First-principles data

r²SCAN gives orthorhombic AuAg₃ [No. 59] a d_NN(Ag–Au) of 2.88 angstrom and a NN Ag–Ag separation of 2.89 angstrom. r²SCAN gives tetragonal AuMgY₂ [No. 123] a d_NN(Y–Au) of 3.11 angstrom and a d_NN(Y–Mg) of 3.28 angstrom. r²SCAN predicts that GaIr2O6 [P321] has a d_NN(Ga–O) of 1.94 angstrom and a d_NN(Ir–O) of 1.97 angstrom. r²SCAN predicts that monoclinic Pb₂Zn₂Rb₃Cs [No. 6] has a d_NN(Zn–Pb) of 2.65 angstrom, a d_NN(Rb–Zn) of 3.82 angstrom and a d_NN(Cs–Zn) of 3.88 angstrom. r2SCAN+U predicts that tetragonal ULiNaF₆ [No. 102] has a d_NN(Li–F) of 2.04 angstrom, a d_NN(U–F) of 2.19 angstrom and a d_NN(Na–F) of 2.23 angstrom. r²SCAN predicts that Ag3RhCl6 [P21/c] has a d_NN(Rh–Cl) of 2.35 angstrom and a d_NN(Ag–Cl) of 2.63 angstrom. r²SCAN gives tetragonal W₅V₃ [No. 123] a d_NN(V–W) of 2.67 angstrom. r²SCAN gives monoclinic Pt₂Ni₂Nb [No. 15] a d_NN(Nb–Ni) of 2.57 angstrom and a d_NN(Ni–Pt) of 2.59 angstrom. r²SCAN predicts that Y3Ag2Sn [Cmmm] has a d_NN(Y–Ag) of 3.09 angstrom and a d_NN(Y–Sn) of 3.17 angstrom. r2SCAN+U+rVV10 predicts that triclinic Co₂NaRbCl₈ [No. 1] has a d_NN(Co–Cl) of 2.17 angstrom, a d_NN(Na–Cl) of 2.78 angstrom and a d_NN(Rb–Cl) of 3.46 angstrom. r²SCAN gives monoclinic Pd₅RhFe₄ [No. 12] a d_NN(Fe–Pd) of 2.60 angstrom and a d_NN(Fe–Rh) of 2.65 angstrom. r2SCAN+rVV10 gives monoclinic GdPbLiSe₃ [No. 12] a d_NN(Li–Se) of 2.62 angstrom, a d_NN(Gd–Se) of 2.85 angstrom and a d_NN(Pb–Se) of 3.06 angstrom. r²SCAN gives cubic ordered Mg₀.₇₅Zn₀.₂₅S [No. 215] a d_NN(Zn–S) of 2.36 angstrom and a d_NN(Mg–S) of 2.44 angstrom. r2SCAN+U gives monoclinic Ti₂₀Ba₃O₄₀ [No. 12] a d_NN(Ti–O) of 1.87 angstrom and a d_NN(Ba–O) of 2.76 angstrom. r²SCAN predicts that orthorhombic PtCaGe [No. 62] has a d_NN(Pt–Ge) of 2.56 angstrom and a d_NN(Ca–Pt) of 3.01 angstrom. r²SCAN gives tetragonal Al₄Rh₅Mg [No. 123] a d_NN(Rh–Al) of 2.52 angstrom and a d_NN(Mg–Rh) of 2.68 angstrom.